IrZr (space group Pmma) by vdW-DF3-opt2 => density of states within about 0.4 eV of the Fermi level 0.711 states/eV per atom
alpha-KrF$_2$, at 1 gigapascals by HSE06+D3 => computed band gap 5.31 eV